- O solute at the fcc Cu Σ5 (001) twist boundary, interstitially segregated, 1.56 solute atoms per square nanometre: r²SCAN smallest distance between an oxygen atom and any copper atom 1.99 Å, net Bader charge of the O solute atom -1.13 e, grain boundary expansion relative to the clean boundary, measured along the boundary normal 0.09 Å